According to PET-MAD-S 1.6 (machine-learned potential), GaRhZn₂ [P4/mmm, no. 123] has an E_f of -0.37 eV/atom.
At the DFT (PBEsol) level, Hf₂O₅Sc₂Se₂ [I4/mmm, no. 139] shows an effective mass of electrons of 0.55 m_e.
According to r2SCAN+SOC, HfIr₃Sc₂ [P2/m, no. 10] has a density of electronic states g(E) within roughly 0.4 eV on either side of the Fermi level of 0.369 states/eV per atom.
According to DFT (PBEsol), LaPd₂Y [Fm3̄m, no. 225] has a wavenumber of the lowest-lying optical phonon at the Brillouin zone centre (negative if imaginary) of 47.61 1/cm.
According to HSE06 hybrid DFT, F₅Fr₂Rh [P4/mmm, no. 123] ((001) biaxial strain, ε = -2%) has a magnetization M of 0.00 Bohr magnetons per atom.
According to HSE06 hybrid DFT, B₂CIr₂La [I4/mmm, no. 139] has a density of electronic states g(E) within roughly 0.2 eV on either side of the Fermi level of 0.304 states/eV per atom.
According to rVV10, Ba₂I₆Sn [C2/m, no. 12] has a modulus of rigidity (Hill average) of 6.16 GPa, a Young's modulus (Voigt–Reuss–Hill average) of 16.39 GPa and a VRH Poisson's ratio of 0.330.
According to DFT (PBEsol), AlCsInO₄Rb [P2/m, no. 10] has an E_f of -1.82 eV/atom.
According to optPBE-vdW, germanium monoxide [Imm2, no. 44] has a wavenumber of the lowest-lying optical phonon at the Brillouin zone centre (negative if imaginary) of 121.1 1/cm.
At the PET-OMAD-S (machine-learned potential) level, ScYN2 [Pmmn] shows a mean atomic volume of 12.7 Å³ per atom.
According to OFR2, Cu₂O₂Sr [I4₁/amd, no. 141] ((001) biaxial strain, ε = +0.5%) has a calculated Eg of 1.92 eV. Experimentally, unstrained Cu2O2Sr (tetragonal, I41/amd) has a band gap of 3.3 eV (direct).
At the r2SCAN meta-GGA level, lonsdaleite-type tin ((0001) biaxial strain, ε = -0.5%) shows a wavenumber of the lowest-lying optical phonon at the Brillouin zone centre (negative if imaginary) of 29.55 1/cm.
According to DFT-LDA, Al₃Ir₂Lu [P6/mmm, no. 191] has an E_f of -0.78 eV/atom.
At the DFT (PBEsol) level, Se₂TlY [R3̄m, no. 166] shows a maximum zone-centre vibrational frequency of the computational cell of 197.4 1/cm.
According to DFT-LDA, BaCl₃Cs [P4/mbm, no. 127] has a calculated Eg of 4.68 eV.
According to DFT (PBEsol), Al₄As₄InN [R3m, no. 160] has an E_f of -0.29 eV/atom.
At the DFT (PBEsol) level, Mo₄Pt₃Rh [Amm2, no. 38] (remark: without LO-TO splitting) shows a highest optical phonon frequency at Γ of 263 1/cm.
At the LAK level, AlBGa₂N₃Sb [Pm, no. 6] shows a density of electronic states g(E) within roughly 0.2 eV on either side of the Fermi level of 0.061 states/eV per atom.
According to r2SCAN meta-GGA, TaPt [P4/mmm] has a calculated Eg of 0.00 eV. Experimentally, TaPt (phase not stated) has a band gap of 0 eV (a metal, no gap).
According to HSE06 hybrid DFT, KLaZr2O6 [P4/mmm] has a ρ of 5.410 g/cc, a nearest-neighbor distance averaged over all atoms of 2.221 Å, a unit-cell parameter a of 4.107 Å, a lattice parameter c of 8.306 Å and an average nearest-neighbor distance at the 6-coordinate Zr site of 2.076 Å.
At the WC level, CPb₂Si₅ [Cmm2, no. 35] (constrained to the Sn₂Si₅C lattice) shows a density of electronic states g(E) within roughly 0.2 eV on either side of the Fermi level of 0.220 states/eV per atom.
At the DFT (PBEsol) level, Mo₅Ti₃ [Fmmm, no. 69] shows a wavenumber of the lowest-lying optical phonon at the Brillouin zone centre (negative if imaginary) of 158.7 1/cm, an electron-phonon coupling constant λ of 0.641 and a mean free path of electrons at 300 K of 4.455 nm.
According to DFT-LDA, Al₂Co₂SiSn [Imma, no. 74] has a density of electronic states g(E) within roughly 0.4 eV on either side of the Fermi level of 0.568 states/eV per atom, a DOS spin polarization near EF of 0.94 % and a largest on-site spin moment of 0.213 Bohr magnetons.
According to TM, YCuAu2 [P4/mmm] has a density of electronic states g(E) within roughly 0.2 eV on either side of the Fermi level of 0.571 states/eV per atom and an average vF of 6.083 10⁵ m/s.